{"formula": "H2LuO2Y", "sg": "P-4m2, #115", "xc": "r²SCAN", "remark": "without LO-TO splitting", "highest-frequency Γ mode without LO–TO splitting [cm^-1]": 1203}
{"formula": "MgScRu", "sg": "P-62m", "xc": "PBEsol", "remark": "without LO-TO splitting", "highest-frequency Γ mode without LO–TO splitting [cm^-1]": 345}
{"formula": "HfZn3Zr2", "sg": "P4/mmm, #123", "xc": "HISS", "calculated VBM–CBM gap [eV]": 0.00}
{"formula": "AlBa2BrO3", "sg": "P4/nmm, #129", "xc": "r²SCAN", "static εr": 14.1}